Formula; Symmetry; Theory; Result
tetragonal ScSrS₂F; P4/mmm; HSE06 hybrid DFT; "electronic permittivity 4.86; refractive index 2.21; birefringence 0.370; reflectance below the gap 0.141; electronic polarisability 13.9 Å³ per formula unit"
Mg₇Si₂O₁₄H₆ phase A; -; r2SCAN meta-GGA; "rms displacement along one axis at 0 K (Mg) 0.050 Å; rms displacement along one axis at 0 K (H) 0.129 Å; rms displacement along one axis at 0 K (Si) 0.040 Å; rms displacement along one axis at 0 K (O) 0.055 Å"
rhombohedral Tb(HCO₂)₃; R3m; r2SCAN meta-GGA; "mean on site force constant (Tb) 204 N/m; mean on site force constant (H) 228 N/m; mean on site force constant (C) 940 N/m; mean on site force constant (O) 429 N/m"
AlVO4; I-4; r2SCAN meta-GGA; highest polar longitudinal frequency 1075 cm-1